Computed values

r2SCAN+D4 run on V2O5 in P21/m finished: E_exfol = 14.0 meV/Å²
r2SCAN+rVV10 run on Sc7In3S12 in P21/m finished: enthalpy of formation = -1.83 eV/atom
r2SCAN+rVV10 run on LiZn2InTe4 in I-42m finished: magnetic moment per atom = 0.00 μB/atom
r2SCAN+U run on monoclinic Cu₂V₄O₉ in C2/c finished: average volume per atom = 10.1 A^3/atom
r2SCAN run on CsSiAsTe in P-1 finished: mass density = 4.04 g/cm3, decomposition energy (negative if stable) = 103 meV per atom, cohesive energy per atom = 3.17 eV/atom
HSE06 run on cubic Sr₂TiGeO₆ in Fm3̄m finished: computed minimum direct energy gap = 4.46 eV, mass density = 5.73 g/cm3
r2SCAN run on triclinic Tl₁₃Sb₅O₂ in P1̄, (001) slab (remark: on the second side of (001), nearest to O and Tl) finished: H₂O dissociation barrier relative to the adsorbed molecule at the r2SCAN level = 0.32 eV, transition-state energy E_TS for dissociative adsorption of H₂O (r²SCAN) = -0.26 eV
r2SCAN run on TmTi31C32 in C2/m finished: decomposition energy (negative if stable) = 25 meV per atom
r2SCAN+rVV10 run on NaSiBO4 in I-4 finished: computed band gap E_g = 6.62 eV
r2SCAN+rVV10 run on LiZn4AlSi6S6 in Cmc21 finished: shear modulus G = 38 GPa, modulus of elasticity = 98 GPa
HSE06 run on BaSi in Pnma finished: computed band gap E_g = 0.00 eV
r2SCAN run on monoclinic Ir₂Ge₅ in C2/c, (100) slab finished: specific surface energy = 0.79 J m-2